DFT results

| formula | symmetry | system | theory | remark | defect formation energy with EF halfway between the VBM and CBM [eV] |
|---|---|---|---|---|---|
| orthorhombic HgZn₃Te₄ | Pmn2₁ | vacancy on the Hg sublattice, at the defect's most favorable μ limit | r²SCAN+rVV10 with HSE06 band edges | further charges may be stable | 0.54 |